1. interstitial H in a-InGaZnO4 at a reduced density of 5.24 g/cm³, total charge -1, r(Ga–H) = 1.57 Å, r(H···O) = 2.40 Å to the nearest O: r2SCAN (remark: a learned potential made the glass; this method's wavenumbers just missed their lab check) highest harmonic wavenumber of H 1899 cm-1, Bader charge of H -0.41 e
2. interstitial H in amorphous In-Ga-O with an In/Ga atomic ratio of 1/1, total charge -1, r(In–H) = 1.74 Å, r(H···O) = 2.63 Å to the nearest O: r2SCAN (remark: a learned potential made the glass; this method's wavenumbers just missed their lab check) highest harmonic wavenumber of H 1693 cm-1, Bader charge of H -0.36 e
3. interstitial H in amorphous In-Ga-Zn oxide (In:Ga:Zn = 3:2:1), charge -1, with H bonded to Zn at 1.81 Å, In at 1.89 Å, and 2.38 Å from the nearest O: r2SCAN (remark: a learned potential made the glass; this method's wavenumbers just missed their lab check) highest harmonic wavenumber of H 1405 cm-1, Bader charge of H -0.42 e